Calculated properties

gaseous CO, name: carbon monoxide / G0W0@ωB97X-D3(BJ)//ωB97X-D3(BJ) (remark: not checked against measurements) / ionisation energy of occupied level 4, counted from the highest, degenerate levels grouped 35.7 eV
Ir (Fm-3m, #225), F atom adsorption on the (111) surface, unreconstructed, with the B step (close-packed, with a triangular microfacet), on the vicinal (332) surface with terraces 12.5 Å wide, one F per 8.1 Å of step / r2SCAN+rVV10 on rescaled PBEsol geometries (remark: this method missed its lab check) / step binding energy (most stable step site vs. most stable terrace site, positive if the step is favored) 0.50 eV / ΔE_step per unit step length (F, terrace → step) -62 meV/Å / base-10 logarithm of the occupation of the most favourable step site relative to the most favourable terrace site (dilute Boltzmann approximation, 25 °C) 8.5 / base-10 logarithm of the occupation of the most favourable step site relative to the most favourable terrace site (dilute Boltzmann approximation, 200 °C) 5.4 / base-10 logarithm of the occupation of the most favourable step site relative to the most favourable terrace site (dilute Boltzmann approximation, 400 °C) 3.8
bare Pt(111), ordered monolayer of the phosphonic acid C12H24F3O3P (R-PO(OH)2 → RPO3H* + ½ H2, R = 12,12,12-trifluorododecyl), 4.28 molecules per nm², 2 per cell / BEEF-vdW on rev-vdW-DF2 geometries (remark: this kind of calculation missed its lab check; such changes were mostly too negative) / work-function modification Δϕ due to the coating 0.00 eV
gas-phase ligand exchange Mo((CH3)3CN)2(N(CH3)2)2 + SiH2Cl2 → Mo((CH3)3CN)2(N(CH3)2)Cl + SiH2ClN(CH3)2 / ωB97X-D3(BJ) / activation entropy ΔS‡ at 298 K and 1 bar for the singlet pathway from isolated reactants -238.2 J/(mol K) / ZPE contribution to ΔH‡ relative to the separated reactants on the singlet surface 12.9 kJ mol⁻¹
amorphous In-Ga-Zn oxide (In:Ga:Zn = 1:3:6), Zn atom (bonded to 4 O; 3.71 Å from the defect) at an O vacancy holding one H (charge -1; as H on metal; the missing O was bonded to 2 Ga and 2 Zn; nearest metals Zn at 1.8 Å, Zn at 2.2 Å, Ga at 2.7 Å, Ga at 3.1 Å and Ga at 3.4 Å) / LAK on r2SCAN geometries (remark: such values missed their lab check; a learned potential made the glass; it may ionize in a larger cell; metals trap two of the electrons, and in HSE06 such forms are almost never as stable as charge +1) / QCC C_Q for Zn-67 29.9 MHz
alpha-Al2O3 (R-3c), Na on Al's site, charge 0, spin 1, about C1 symmetry, nucleus: Al with 6 O at 1.78 to 2.03 Å, 1.96 Å from the atom with the most spin, mean of 2 alike / DD-PBE0 on HSE06 geometries / e²qQ/h of ²⁷Al 4.78 MHz / local spin population from Voronoi analysis -0.007 electrons
zirconium-doped Ga2O3 in the α (R-3c) phase (Zr on 3.12% of Ga sites, 1.3×10²¹ Zr atoms per cm³), periodic array of neutral dopants, at the undoped r2SCAN lattice, no spin-orbit coupling / LAK on r2SCAN geometries (remark: not checked against measurements) / rigid-band Fermi level above the CBM of the pristine host at the same electron density 1.258 eV / rigid-band density of states at the Fermi level of the undoped host at the same electron concentration 2e+21 per eV per cm³
HfC (Fm-3m, #225), Ni diffusing interstitially / r2SCAN / Bader charge on Ni at the saddle point -0.18 e / Ni magnetic moment at the saddle point 0 μ_B / V_rel (saddle point) 17.0 Å3 / d_min(Ni-C) at the TS 1.83 Å / d_min(Ni-Hf) at the TS 2.12 Å
a-Al2O3-coated a-SiO2, O atom (bonded to 1 Si at 1.69 Å and 2 Al at 1.87 to 1.88 Å; 2.8 Å from the defect's centre; 0.1 Å into the amorphous SiO2 from the interface) at an O vacancy with added 2 H (charge +2; 1.8 Å into the amorphous Al2O3 from the interface) in a stack / PBEsol ΔSCF on HSE06 geometries (remark: atoms' shifts narrowly missed their lab check; one small model of the interface; includes a wider rearrangement of the stack) / change in the same atom's O 1s binding energy on introducing the defect 1.60 eV / initial-state part of the defect-induced O 1s BE shift (same atom, with vs. without the defect) 1.62 eV / ΔE_B^final(O 1s), screening term only, vs. the same atom without the defect -0.02 eV
c-Si, interstitial Ta (Ta_i), charge +2, 3 unpaired electrons / r2SCAN + T-matrix (remark: not checked against measurements; leaves out scattering by the defect's spin or reorientation) / lowest resonant phonon-scattering frequency, sharp or broad, from the scattering phase shifts 5.3 THz
HF2⁻ attack on a Ge(OH)3-OGe(OH)3 cluster representing GeO2 with Ge–O bond rupture in aqueous medium, 2 further explicit waters, etchant at 1 mol/L, associative path / LC-ωPBE-D3(BJ)/SMD//B3LYP-D4 (remark: this method missed its lab check) / free energy of the pre-reaction complex with respect to the isolated reactants at 25 °C 1.5 kJ mol⁻¹ / Gibbs free energy of the first transition state (Ge-F bond formation and H transfer) relative to the separated reactants at 25 °C 15.4 kJ mol⁻¹ / ΔG_IM relative to the sum of the isolated reactants (adduct intermediate, T = 25 °C) 9.1 kJ mol⁻¹ / ΔG(TS2, Ge–O cleavage + H transfer) vs. separated reactants at 25 °C 20.0 kJ mol⁻¹ / free energy of the product complex with respect to the isolated reactants at 25 °C -13.7 kJ mol⁻¹
InAl3As4 (P-43m), Ge on In's site, an ordered alloy / DD-RSH-CAM (remark: a lower state may be missing; a further charge may be stable; this method missed its lab check) / upper limit of the stable charge-state range 1 e
the gas-phase ligand exchange Ir(acac)(CO)2 + TiCl4 → IrCl(CO)2 + Ti(acac)Cl3, acac: acetylacetonate / ωB97X-D3(BJ) / length of the new iridium–chlorine bond in the first reaction product 2.23 Å / Mayer bond order of the new Ir-Cl bond in the first product 0.98 / Hirshfeld atomic charge of iridium in product 1 0.11 e / r_Ti–O (new bond in product 2) 1.90 Å / Mayer bond order between the newly bonded Ti and O atoms in the second product 1.19 / partial atomic charge of titanium in the second product (Hirshfeld method) 0.46 e
reconstructed a-HfO2 surface with F, recoil ejection of HfF from the surface, kick along the outward normal to the group HfF as a whole, which has 2 Hf-O and 3 Hf-F bonds to the surface and whose Hf lies 1.90 Å below the highest atom, 1.19 nm² cell at 0 K, one trajectory after a recoil of 17.19 eV / r2SCAN molecular dynamics (remark: a learned potential made the glass) / ΔE_pot at 14.19 fs 1.75 eV / ΔE_pot at 26.34 fs 4.04 eV / ΔE_pot at 42.59 fs 6.56 eV / ΔE_pot at 65.9 fs 9.07 eV / ΔE_pot at 94.03 fs 11.12 eV / ΔE_pot at 129.9 fs 11.65 eV
a-Y2Si2O7, reaction Si-O + HF → Si-F + H-O of one molecule with one Si-O bond, at the bond with the lowest transition state found / r2SCAN+rVV10 (remark: barely checked against measurements; a learned potential made the glass; probably about 0.2 eV too low, to judge by coupled cluster on molecules; the search is unsure in glasses with a metal; the molecule may have easier ways to react; the attacked bond doesn't fully break; includes the molecule's move from another atom, where it may react more easily) / reaction barrier measured from the molecule's most stable state beside the bond 0.23 eV
Ga on Hf's site near the interface of amorphous HfO2 on amorphous InGaZn4O7, 1.2 Å into the amorphous HfO2 from interface 2, at a site bonded to 6 O / r2SCAN (remark: one site in one model; a metastable level in HSE06; not converged with the cell's size; the same calculation in HSE06 missed its lab check) / 0/-1 CTL referenced to the VBM of amorphous InGaZn4O7 0.28 eV
GaAs (F-43m), cleavage on the (111) plane, cut between atomic planes 2.46 Å apart, with Ga outermost on one side and As on the other / r2SCAN / largest site magnetic moment with the two halves pulled rigidly apart by 1.9 Å 0.21 μ_B / largest site magnetic moment with the two halves pulled rigidly apart by 2.6 Å 0.25 μ_B / largest site magnetic moment with the two halves pulled rigidly apart by 3.6 Å 0.26 μ_B
CH2CH2I on the (0001) surface of ruthenium precovered with 2.9 PF3 species per nm², 1.02 nm² cell / rev-vdW-DF2 (remark: this method missed its lab check on clean surfaces; an adsorbed state may be short-lived) / formation energy relative to CH4(g), HI(g) and H2(g) 0.17 eV
amorphous Ga-Zn oxide (Ga:Zn = 1:1), O atom (bonded to 1 Ga and 3 Zn; 3.74 Å from the defect) at interstitial H (charge -1; as H on metal; nearest metals Zn at 1.6 Å, Zn at 1.8 Å, Ga at 3.1 Å, Ga at 3.1 Å and Zn at 3.3 Å) / LAK on r2SCAN geometries (remark: such values missed their lab check; a learned potential made the glass; usually not the lowest form at this charge) / nuclear quadrupole coupling constant C_Q of ¹⁷O -2.02 MHz
monoclinic ZrO2, Nb-O pair (Nb_Zr–O_i), charge 0, spin 1/2, about C1 symmetry, nucleus: Nb with 7 O at 1.92 to 2.39 Å, part of the defect, 3.72 Å from the atom with the most spin / r2SCAN on HSE06 geometries (remark: not checked against measurements; this charge is never the stable one) / ⁹³Nb quadrupolar coupling constant (C_Q) -80.5 MHz
amorphous ternary oxide containing indium and gallium in a mole ratio of 1 to 2, O atom (bonded to 1 In and 3 Ga at 1.86 to 2.23 Å), defect-free, quenched sample 8 / r2SCAN (remark: such values missed their lab check; a learned potential made the glass) / nuclear quadrupole coupling constant C_Q of ¹⁷O 2.47 MHz / electric field gradient asymmetry parameter 0.54
non-crystalline In–Ga–Zn oxide with [In]:[Ga]:[Zn] = 2:1:3, In atom (bonded to 5 O; 3.03 Å from the defect) at an O vacancy holding two H (charge +2; as one H on metal and a hydroxyl; the missing O was bonded to 3 In and 1 Zn; nearest metals In at 2.1 Å, In at 2.1 Å, Zn at 2.5 Å, In at 2.6 Å and Zn at 3.2 Å) / HSE06 on r2SCAN geometries (remark: such values missed their lab check, which had only other elements; a learned potential made the glass; the sign means little, as η is near 1) / ¹¹⁵In quadrupolar coupling constant C_Q -184 MHz
bixbyite In2O3 (Ia-3, #206), Be substitutional on In (Be_In), C2-symmetric In site, charge -1, Be relaxed off the site / PBEsol (partly with r2SCAN force constants) + T-matrix (remark: not checked against measurements; the defect's scattering is probably a little low; a charged defect's resonance can depend on the cell's size) / lowest resonant phonon-scattering frequency, sharp or broad, from the scattering phase shifts 4.6 THz
amorphous Ga2O3, O atom (bonded to 3 Ga; 2.78 Å from the defect) at an O vacancy (charge 0; the missing O was bonded to 3 Ga; nearest metals Ga at 1.4 Å, Ga at 1.8 Å, Ga at 2.2 Å, Ga at 2.8 Å and Ga at 3.0 Å) / r2SCAN (remark: not checked against measurements; a learned potential made the glass; with the core hole its sign may differ) / initial-state O 1s core-level binding energy shift relative to the O average in the defect-free film 0.46 eV / defect-induced initial-state shift in the O 1s binding energy of the same atom -0.14 eV
reaction HCl* → Cl* + H* on Si-terminated IrSi(011) (axes b < a < c) precovered with 12.7 F per nm², 1.57 nm² cell / harmonic transition-state theory on rev-vdW-DF2 (remark: this method missed its lab check on clean surfaces' barriers; the surface itself rearranges; the layer rearranges into a lower form than its reference; the layer has a lower arrangement that the search missed; counts from the reactant's rearranged layer; the search may have missed a lower arrangement of the layer; may include a further rebuilding of the surface; the layer is metastable; only an estimate, as no saddle converged) / log10(k_f/s⁻¹) at 200 °C 11.8 / log10(k_f/s⁻¹) at 300 °C 11.6 / log10(k_f/s⁻¹) at 400 °C 11.4
reaction HfCp2Cl2* → HfCp2Cl* + Cl* on Hf/N-terminated HfN(100) / optB88-vdW//rev-vdW-DF2 (remark: the same calculation in rev-vdW-DF2 missed its lab check; the saddle has no imaginary mode on a rigid slab) / activation energy from the adsorbed reactant 0.61 eV / transition-state level on the energy profile, with the gas-phase reactant as zero -1.38 eV
GaN(0001) with 75% of the surface Ga atoms terminated by NH2 and 25% by NH3, etch step *Ga + *NH2 + HCl(g) → *Ga-Cl + NH3(g) (HCl turning NH2 into NH3), 1.05 nm² cell / rev-vdW-DF2//r2SCAN+rVV10 (remark: not checked against measurements; a higher saddle may lie on the way; the polar slab has an unscreened field; the saddle covers only a later part of the step; the saddle covers only part of the step; the saddle may be that of another motion) / reverse barrier height referenced to the adsorbed products 1.02 eV
the aqueous oxidation of the Ga-Sb bond of Ga(OH)2(H2O)-SbH2 (a cluster model of GaSb) by H2O2, 3 further explicit waters, etchant at 1 mol/L, multistep oxidation / ωB97M-V/SMD//B3LYP-D4 (remark: this method missed its lab check; includes the metal's uptake of water; the metal may hold too few waters) / Gibbs energy of the first transition state relative to the separated reactants (Ga-O forms, Ga-O breaks and 3 H transfers, 25 °C) 47.0 kJ/mol
Br adatom on Br-precovered (6.5 per nm²), Si-terminated NbSi2(10-12), 1.53 nm² cell / optB88-vdW//rev-vdW-DF2 (remark: the same calculation in rev-vdW-DF2 missed its lab check on clean surfaces; the surface itself rearranges) / E_ad (negative = bound) -2.45 eV / shift in adsorption energy vs. the clean surface (positive if weaker) 0.77 eV
quartz (SiO2) (P3221, #154), Zr-vacancy pair (Zr_Si–V_O), net spin 0 μB at charge +2 and 1 μB at charge +1, in a metastable form at charge +2 / HISS (remark: one charge is never the lowest (negative U); such values missed their lab check) / Franck–Condon relaxation energy in charge state +2 after a vertical transition from charge state +1 3.91 eV / Franck–Condon relaxation energy in charge state +1 after a vertical transition from charge state +2 1.50 eV
clean Rh(100) surface after uptake of 3.5 Br atoms/nm², 1.15 nm² cell / rev-vdW-DF2//r2SCAN+rVV10 (remark: r2SCAN+rVV10 missed its lab check on level shifts) / surface work function 4.76 eV / modification-induced work function change, ΔΦ -0.62 eV
O3 adsorbed on hydroxylated tetragonal SrTiO3(001), SrO-terminated, with 3.3 OH bridging two Sr and 3.3 lattice OH per nm², coverage 0.83 per nm², intact / HSE06-D3//r2SCAN+rVV10 (remark: not checked against measurements; the gap nearly closes, so it's sensitive to the cell and method; the real surface's reconstruction is left out; the surface is metastable, as it has a lower form; at best metastable, as a reacted form is lower in r2SCAN+rVV10) / energy of adsorption, negative when adsorption is favorable -0.52 eV